- Y₃SbTe₆, isolated sheet: PET-MAD-S 1.6+D3(BJ) (machine-learned potential) E_f -1.23 eV per atom
- HfZrCl₈ (P2), under biaxial strain of +3% in the (001) plane: LAK (remark: doubtful) harmonic mean of the directional hole effective masses 2.342 m0
- Sc₂YAlN₄ (Cm), lattice fixed to that of Sc₂AlInN₄: DFT (PBEsol) (remark: doubtful: the gap is so narrow that the bands may be crossed or inverted) calculated band-gap energy 0.11 eV
- Cd3Zn2Se5 (R3m), +1.5% biaxial strain in the (11-20) plane: r2SCAN meta-GGA harmonic mean of the directional hole effective masses 0.284 m0, elastic strain energy 3.158 meV per atom, avg. in-plane stress (+ = tension) 1.403 GPa
- In₃AsSb₂ (P3m1): PW91 (remark: doubtful: it includes the strain energy of another functional's geometry) E_f -0.16 eV per atom
- ZrGe₃O₈ (C2/m), at 6 GPa: DFT (PBE) V/N 10.5 Å3/atom
- Cu₃In₄ (I4/mmm), under biaxial strain of -1.5% in the (100) plane: r2SCAN meta-GGA density of states within about 0.2 eV of the Fermi energy 0.336 states/eV per atom, elastic strain energy 1.279 meV per atom, avg. in-plane stress (+ = tension) -0.741 GPa
- TaCrN₂ (Pmm2), lattice fixed to that of TaWN₂: DFT (PBE) density of states within about 0.2 eV of the Fermi energy 0.485 states/eV per atom, mean Fermi velocity ⟨v_F⟩ 2.035 10⁵ m/s, max. atomic spin moment m_s 1.020 μ_B
- W₄Se₅Te₃ (P3m1), [1-100] axis strained uniaxially by -1.5%: RPBE (remark: doubtful) conduction-band effective mass 0.46 m0
- Li₂SbNbO₆ (P4/m): DFT (PBE) (remark: doubtful: it includes the strain energy of another functional's geometry) E_f -1.95 eV per atom
- ZnO (zinc oxide), isolated sheet: DFT (PBE) mean NN distance 2.015 Å, thickness between the outermost atoms 0.000 Å, unit-cell parameter a 2.850 Å, average nearest-neighbor distance at the 4-coordinate Zn site 2.015 Å
- Zr₃HfO₈ (Pmm2), [001] axis strained uniaxially by +3%: PET-MAD-S 1.6 (machine-learned potential) elastic strain energy 8.246 meV per atom, stress along the uniaxial loading direction (positive for tension) 7.486 GPa